Formula; Space group; System; Theory; Remark; Result
titanium nitride; Fm3̄m, no. 225; vacancies created by randomly removing N atoms, N-site fraction 24%, overall site fraction 12.0/100; LDA on PBEsol geometries; -; electronic density of states at the Fermi energy, N(EF) 0.50 states/(eV atom)
otherwise H-covered Si(110); -; band of the Si-H stretch of SiH3 bonded to Si (3 modes per cell) at the reacting site after the step SiH4(g) → SiH3* + H* (at two bonded surface atoms (bare Si and bare Si)), 1.3 nm² cell; rev-vdW-DF2; the product may have lower forms; average interatomic distance in the bonds that stretch 1.496 Å